Computed values

P_Si–H complex near the Si(001)/HfO2 interface, 8.5 Å beneath the top (001) surface of Si in contact with HfO2, interface 1 / HISS (remark: one site in one model; shallow levels aren't counted; the passivant doesn't stay bonded at the defect) / equilibrium charge state at EF = E_VBM of Si: 2 e / defect charge state with the Fermi level at the Si conduction band edge: 0.00 e
Pt_Si–H complex near the Si(001)/Si4O5N2 interface, 3.4 Å from interface 1 on the Si side / HISS (remark: one site in one model; shallow levels aren't counted) / equilibrium charge state at EF = E_VBM of Si: 1 e / defect charge state with the Fermi level at the Si conduction band edge: -1 e